With optB86b-vdW on r²SCAN geometries, we obtain for Co_Ti in titanium silicide TiSi2 (space group Fddd, #70) (remark: not checked against measurements) a solution energy of Co relative to bulk Co and bulk Ti of 1.76 eV.